DFT results

Q: What does RPBE+SOC give for Sn4Ge3 (C2/m) (under an applied pressure of 4 GPa) (remark: doubtful)?
A: The density of states within about 0.2 eV of the Fermi level is 0.465 states/eV per atom.

Q: What does LDA (VWN) give for PdIrAl4 (P4/mmm)?
A: The density of states within about 0.2 eV of the Fermi level is 0.435 states/eV per atom.

Q: What does DFT (r2SCAN) give for Eu2CrMnBi4 (Imm2) (remark: doubtful)?
A: The density of states within about 0.2 eV of the Fermi level is 0.741 states/eV per atom and the spin polarisation near the Fermi level is 0.59 %.

Task: estimate the optB88-vdW result for PtNiAl3 (P3m1) (-1% equibiaxial strain in (11-20)).
Answer: density of states within about 0.2 eV of the Fermi level 0.208 states/eV per atom

Q: What does MS2 give for GeCoSi (F-43m)?
A: The density of states within about 0.2 eV of the Fermi level is 0.392 states/eV per atom and the mean Fermi velocity is 7.015 10⁵ m/s.

Q: What does DFT (LDA) give for titanium arsenide (Fm-3m)?
A: The density of states within about 0.2 eV of the Fermi level is 0.709 states/eV per atom, the mean Fermi velocity is 4.691 10⁵ m/s and the energy relative to the P63/mmc structure is 101.5 meV/atom.

In experiments on In (I4/mmm), the C11 is 44.5 GPa (single crystal, 293 K), the C12 is 39.4 GPa (tetragonal, single crystal, 300 K, adiabatic), the C13 is 41.51 GPa (bct, single crystal, 300 K), the C33 is 44.4 GPa (single crystal, 293 K) and the C44 is 6.55 GPa (single crystal, 293 K).
Task: estimate the DFT (r2SCAN) result for indium (I4/mmm).
Answer: density of states within about 0.2 eV of the Fermi level 0.462 states/eV per atom, elastic constant C11 37.20 GPa, elastic constant C12 41.87 GPa, elastic constant C13 41.24 GPa, elastic constant C33 36.91 GPa and elastic constant C44 6.45 GPa

Q: What does SCAN give for NbBSi2 (R3m)?
A: The density of states within about 0.2 eV of the Fermi level is 0.376 states/eV per atom and the mean Fermi velocity is 5.728 10⁵ m/s.

Q: What does DFT (LDA) give for titanium disilicide (I4/mmm)?
A: The density of states within about 0.2 eV of the Fermi level is 0.779 states/eV per atom and the mean Fermi velocity is 4.259 10⁵ m/s.

Task: estimate the DFT-PBEsol result for TlAsGe2N4 (I-4).
Answer: density of states within about 0.2 eV of the Fermi level 0.691 states/eV per atom

Task: estimate the DFT (LDA) result for V2MnCo (P4/mmm).
Answer: density of states within about 0.2 eV of the Fermi level 1.230 states/eV per atom, mean Fermi velocity 2.223 10⁵ m/s, spin polarisation near the Fermi level 11.72 % and largest spin moment on one atom 0.703 μB

Q: What does DFT-PBE give for PdCdSi (Fmmm) (under an applied pressure of 4.5 GPa)?
A: The density of states within about 0.2 eV of the Fermi level is 0.321 states/eV per atom.